LaPdGa2Si in Imm2, (100) surface, 6.3 Å film
functional: DFT-r2SCAN
D(E) averaged from about 0.2 eV below to about 0.2 eV above EF: 0.624 states/eV per atom

Pd2Au5Ag2, film, in (001) orientation,, about 8 Å thick (on the ordered crystal's own axes), with Zn for the outermost Au
functional: DFT-r2SCAN
D(E) averaged from about 0.2 eV below to about 0.2 eV above EF: 0.326 states/eV per atom